DFT results

PBE predicts that BeCo₂O₃ [Imm2, orthorhombic] (-2% biaxial strain parallel to (001)) has a volume of 9.6 Å^3/atom.

PBEsol predicts that Mn₆CuAlC₂ [P4/mmm, tetragonal] has a volume of 10.7 Å^3/atom.

PBEsol gives AgInSTe [I2₁2₁2₁, orthorhombic] (uniaxial [010] strain of -0.75%) a distance from silver to the furthest atom in its first coordination sphere of 2.760 Å and a mean lateral strain ε_lat of 0.338 %.

LDA+U gives TiCrI₆ [R3, rhombohedral] a net magnetic moment μ of 0.50 μB/atom.